LAK on r²SCAN geometries gives an O atom (bonded to 2 In, 2 Ga and 1 Zn at 1.97 to 2.45 Å) in amorphous In-Ga-Zn oxide (In:Ga:Zn = 2:1:1) (defect-free, quenched sample 4) (remark: such values missed their lab check; a learned potential made the glass; the sign means little, as η is near 1) a quadrupole coupling C_Q of ¹⁷O of 2.82 MHz.
transition-state theory on ωB97M-V//r²SCAN+rVV10 predicts that the etch step CF3I(g) → CF3 (on 1 O and 1 Ti) + I (on 1 Ti) (CF3I breaking its C-I bond) on adsorbate-free, TiO₂-terminated (001) slab of tetragonal SrTiO₃ (simulation cell with a 1.21 nm² cross-section parallel to the surface) (remark: not checked against measurements) has a log10 of the rate of crossing the barrier in s⁻¹ (from the gas at 1 Torr, per free site, 25 °C) of -30.9, a log10 of the rate of crossing the barrier in s⁻¹ (from the gas at 1 Torr, per free site, 250 °C) of -17.3, a log10 of the rate of crossing the barrier in s⁻¹ (from the gas at 1 Torr, per free site, 600 °C) of -9.8, a log10 of the rate constant of crossing the barrier in s⁻¹ (from the adsorbed state, 25 °C) of -28.2, a log10 of the rate constant of crossing the barrier in s⁻¹ (from the adsorbed state, 250 °C) of -10.8 and a log10 of the rate constant of crossing the barrier in s⁻¹ (from the adsorbed state, 600 °C) of -1.5.